Computed values

Q: What does SCAN give for Zn<sub>3</sub>Al<sub>2</sub>S<sub>6</sub> [No. 146] (remark: doubtful: it includes the strain energy of another functional's geometry)?
A: The ΔH<sub>f</sub> is -1.12 eV atom⁻¹.

Task: estimate the DFT (r2SCAN) result for HfGa [P-6m2] (remark: doubtful: it includes the strain energy of another functional's geometry).
Answer: ΔH<sub>f</sub> -0.26 eV atom⁻¹

Q: What does PBE+D3(BJ) give for rutile-type silica (remark: doubtful: it includes the strain energy of another functional's geometry)?
A: The ΔH<sub>f</sub> is -2.65 eV atom⁻¹.
In the lab, it shows a formation enthalpy of -874.4 kJ/mol (stishovite, 298 K).

Q: What does DFT-PBEsol give for chalcopyrite copper indium telluride?
A: The ΔH<sub>f</sub> is -0.23 eV atom⁻¹.
Measurements on it find a formation enthalpy of -107.1 kJ/mol.

Task: estimate the MACE-MPA-0+D3(BJ) (machine-learned potential) result for BiSi2NbO8 [I-4m2].
Answer: ΔH<sub>f</sub> -2.49 eV atom⁻¹

Q: What does DFT-PBE give for Sc<sub>4</sub>InN<sub>5</sub> [No. 12] (remark: doubtful: it includes the strain energy of another functional's geometry)?
A: The ΔH<sub>f</sub> is -1.50 eV atom⁻¹.

Task: estimate the PET-OMat-S (machine-learned potential) result for NaLi2S3 [Amm2].
Answer: ΔH<sub>f</sub> -0.86 eV atom⁻¹

Task: estimate the MACE-MPA-0 (machine-learned potential) result for PdHg2Al [Pm].
Answer: ΔH<sub>f</sub> -0.17 eV atom⁻¹

Q: What does DFT-PBE give for Cs<sub>3</sub>KPt<sub>2</sub>C<sub>4</sub> [No. 156]?
A: The ΔH<sub>f</sub> is -0.12 eV atom⁻¹.

Task: estimate the DFT (LDA) result for CoNiGeSi [Pmc21].
Answer: ΔH<sub>f</sub> -0.50 eV atom⁻¹

Q: What does PET-OMAD-S (machine-learned potential) give for HfGeTe4 [Cmc21]?
A: The ΔH<sub>f</sub> is -0.47 eV atom⁻¹.

Q: What does DFT-PBEsol give for Cd<sub>2</sub>Ti<sub>3</sub>O<sub>8</sub> [No. 166]?
A: The ΔH<sub>f</sub> is -2.44 eV atom⁻¹.

Q: What does DFT (r2SCAN) give for CsKTl2O2 [P-1]?
A: The ΔH<sub>f</sub> is -1.08 eV atom⁻¹.

Q: What does DFT-PBE give for WAu<sub>3</sub> [No. 225]?
A: The ΔH<sub>f</sub> is 0.53 eV atom⁻¹.

Task: estimate the PET-OMat-S (machine-learned potential) result for Rb<sub>2</sub>AgSb [No. 63].
Answer: ΔH<sub>f</sub> -0.38 eV atom⁻¹

Task: estimate the DFT-PBE result for Rb2CdI3Cl [Immm].
Answer: ΔH<sub>f</sub> -1.36 eV atom⁻¹